Calculated properties

GGA-PBEsol run on triclinic ordered In0.5Al1.5BAs3 (P1), Ga_B defect (site 1 of 2), 1 out of 8 finished: computed gap between the highest occupied and lowest unoccupied levels = 0.000 eV